## BaBe3O4 (space group P-62c)
r²SCAN results
calculated density: 4.38 g/cm³
cohesive energy: 6.03 eV/atom